First-principles data

Task: estimate the DFT (PBE) result for an isolated sheet of W2Se3S.
Answer: CBM effective mass 0.36 m_e

Task: estimate the r2SCAN meta-GGA result for In5CuO8 (#216) (+0.5% uniaxial deformation along [001]).
Answer: mean density of states in a window of roughly ±0.4 eV centred on EF 0.205 states/eV per atom, strain energy 0.093 meV/atom and axial stress under uniaxial loading (tensile positive) 0.492 GPa

Q: What does DFT (PBEsol) give for Na3LiNb4O12 (C2) (-1.5% biaxial strain in the (001) plane)?
A: The hole eff. mass (directional harmonic avg.) is 3.506 m_e, the strain energy is 4.697 meV/atom and the mean in-plane stress (negative in compression) is -3.811 GPa.

Q: What does PET-MAD-S 1.6 (machine-learned potential) give for MoNbN2 (#164) (+1% (10-10) biaxial strain)?
A: The strain energy is 3.687 meV/atom and the mean in-plane stress (negative in compression) is 5.838 GPa.